Computed values

DLPNO-CCSD(T)/CBS//B3LYP-D4 plus ωB97M-V/SMD solvation gives the aqueous transformation of the reactants HF and Ga(OH)₂(NHGaF(OH)(H₂O))(H₂O) into the products Ga(OH)₂(NH₂)(H₂O) and GaF₂(OH)(H₂O) (1 mol dm⁻³ in pure water, undissociated forms, no explicit solvent) (remark: checked against only a few measurements; the continuum hydrates HF too weakly) a G(products) − G(reactants) at 25 °C of -38.4 kJ mol⁻¹.
r²SCAN gives Be diffusing interstitially in tetragonal Ti₂CN [I4₁/amd] (ordered alloy) a net Bader charge of the Be atom in the transition state of 1.56 e, a local magnetic moment on Be in the transition state of 0 μB, a relaxation volume ΔV_rel at the transition state of 11.3 Å^3, a closest Be-N contact in the saddle-point configuration of 1.51 Å, a closest Be-C contact in the saddle-point configuration of 1.63 Å and a closest Be-Ti contact in the saddle-point configuration of 1.95 Å.
HSE06-D3//r²SCAN+rVV10 predicts that C2H6 adsorbed on hydroxylated monoclinic HfO2(001), with 7.6 bridging OH per nm² (coverage 0.95 per nm², intact) (remark: not checked against measurements) has a binding energy to the surface (negative if bound) of -0.35 eV.
HSE06 on r²SCAN geometries gives an In atom (bonded to 6 O; 3.31 Å from the defect) at an O vacancy (charge 0; the missing O was bonded to 1 In, 1 Ga and 1 Zn; nearest metals In at 1.8 Å, Ga at 2.5 Å, Zn at 2.6 Å, Zn at 2.7 Å and In at 3.3 Å) in a-InGaZnO (In:Ga:Zn = 3:2:1) (remark: such values missed their lab check, which had only other elements; a learned potential made the glass; it may ionize in a larger cell; the sign means little, as η is near 1) a ¹¹⁵In C_Q of 188 MHz.
optB88-vdW//rev-vdW-DF2 gives the reaction WOCl4* → WOCl3* + Cl* on Si-terminated tetragonal WSi2(112) precovered with 4.8 CH3 per nm² (1.24 nm² cell) (remark: the same calculation in rev-vdW-DF2 missed its lab check on clean surfaces' barriers; the surface itself rearranges; the layer rearranges into a higher form than its reference, and a lower one may exist; DFT didn't follow the whole path) an ETS relative to the gas-phase reactant of 0.52 eV.
rev-vdW-DF2 predicts that the band of the umbrella of CH3 bonded to N (2 modes per cell) at the reacting site before the step O-H* + O-SiMe2(NMe2)* → (O)2SiMe2* + HNMe2 (earlier: SiMe2(NMe2)2 binds at O-H and loses NMe2 as HNMe2) on hydroxyl-terminated α-Al₂O₃(0001) (15.3 μ-OH/nm²) (cell covering 1.4 square nanometres) (remark: such values missed their lab check in r2SCAN+rVV10) has a harmonic band position averaged over modes with intensities as weights of 1395 cm^-1.
LAK on r²SCAN geometries gives an O atom (bonded to 3 Ga; to 4 Ga without the defect; 2.50 Å from the defect) at interstitial H (charge -1; as a hydroxyl; nearest metals Ga at 2.5 Å, Ga at 2.5 Å, Ga at 2.6 Å, Ga at 2.6 Å and Ga at 3.0 Å) in amorphous In-Ga oxide (In:Ga = 1:5) (remark: such values missed their lab check; a learned potential made the glass; metals trap two of the electrons, and in HSE06 such forms are almost never as stable as charge +1) a C_Q(¹⁷O) of 4.24 MHz.
HSE06 on r²SCAN geometries gives the metal atom (of those within 4 Å) whose 1s level changes most at interstitial H (charge +1) in a-InGaZnO (In:Ga:Zn = 3:1:1) (remark: such values missed their lab check; a learned potential made the glass; some sites include a lasting rearrangement of the glass) a ⁶⁷Zn nuclear quadrupole coupling constant C_Q (mean absolute value, 6 sites with Zn in that position) of 34.4 MHz, a min abs(C_Q) of ⁶⁷Zn over 6 sites where the atom is Zn of 17.1 MHz, a max abs(C_Q) of ⁶⁷Zn over 6 sites where the atom is Zn of 48.7 MHz and a 1σ spread in the magnitude of C_Q(⁶⁷Zn) across 6 Zn sites of 10.8 MHz.
optB88-vdW//rev-vdW-DF2 predicts that CH₃CH(CH₃)OH on Me-amd-precovered Rh(111) (2.5 Me-amd/nm²) (1.57 nm² cell, Me-amd: N,N'-dimethylacetamidinate) (remark: the same calculation in rev-vdW-DF2 missed its lab check on clean surfaces; the clean surface's cell may differ in width; it binds differently on the clean surface) has a weakening of adsorption relative to the clean surface (positive if weaker) of -0.12 eV.
HSE predicts that the W-for-Mo substitution in a metal-insulator-metal structure (Mo(110) electrodes, amorphous Al₂O₃, 6.2 excess O per nm²) (electrode surface layer at interface 1, local coordination 6×Mo + 3×O, areal concentration 8.9×10¹³ cm⁻²) (remark: one site in one model; another form of the defect shifts it differently; only its sign was checked against measurements) has a Δφbn (positive if EWF rises) of -0.02 eV.
HSE gives As on Ga's site next to Ga on As's site in zinc-blende GaAs [F-43m] (charge +1, spin 1/2, about Cs symmetry, nucleus: As with 3 As at 2.47 Å and 1 Ga at 2.52 Å, part of the defect, 2.52 Å from the atom with the most spin) (remark: probably depends on the cell's size; sensitive to the k-mesh; the isotropic part lacks core polarization; in a test radical the isotropic part was over 25% off the all-electron value) a ⁷⁵As isotropic hyperfine coupling constant a_iso of -39.1 MHz and a ⁷⁵As anisotropic HFCC (A∥ − A_iso)/2 of 0.68 MHz.
r²SCAN+rVV10 gives zinc-blende-type AlN alloyed with Mg and W at cation fractions of 25% and 8.33%, respectively (cell and ions relaxed to zero stress, single Al₃₂Mg₁₂W₄N₄₈ SQS cell) an average volume per cation of 22.48 Å^3.
HSE gives substitutional Mn on the Y site in C-type yttrium sesquioxide (Y site in a shell of 6 O, mean radius 2.28 Å, charge states +2 and +1 with net moments of 4 μB and 3 μB respectively) (remark: the same atoms are lower as another defect; the host also self-traps holes; such energies were too low in their lab check) a vertical photoionization energy for hole emission from charge state +2 of 1.70 eV.
RPBE on r²SCAN geometries gives Ni diffusion via vacancies in hexagonal TaB₂ (tantalum diboride) [P6/mmm] (occupying the Ta lattice site, associated with a missing Ta atom) (remark: the same calculation in r2SCAN missed its lab check) an activation energy of diffusion at a fixed vacancy concentration of 4.68 eV.
RPBE on r²SCAN geometries gives substitutional Sn on the Al site in cubic PtAl₂ (platinum dialuminide) [Fm3̄m] (chemical-potential range limited by precipitation of the pure elements or by vacancies forming spontaneously, without other compounds as competing phases) (remark: not checked against measurements) a solution energy of Sn under Pt-rich conditions, relative to bulk Sn of -0.53 eV and a solution energy of Sn under Al-rich conditions, relative to bulk Sn of 0.79 eV.
DD-PBE0 on HSE06 geometries predicts that Co on Si's site in 3C-SiC [F-43m] (3C polytype, charge 0, spin 1/2, about Cs symmetry, nucleus: Si with 4 C at 1.88 to 1.90 Å, 3.08 Å from the atom with the most spin, mean of 2 alike, the lower in isotropic coupling's size of 2 such) (remark: the isotropic part lacks core polarization) has a ²⁹Si isotropic hyperfine coupling constant of -6.07 MHz and an A_dip(²⁹Si) (A∥ = A_iso + 2A_dip) of -0.54 MHz.